Q: What does r2SCAN ΔSCF on r2SCAN+rVV10 geometries give for a surface Al atom (bonded to 3 N, and to Ru of the adsorbate; 0.3 Å above the adsorbate-free surface's top heavy atom) beside intact adsorbed Ru(EtCp)2 on clean AlN(101̄0) (adsorbate coverage of 0.59 per nm²) (remark: its lab check passed, but had no case like this; partly dissociated, with a bond stretched by over 18%; its calibration, in a metal, may not carry over)?
A: The binding energy Eb of the aluminum 2p3/2 level with respect to the vacuum level of the surface without adsorbates (calibrated to one measured line) is 77.71 eV.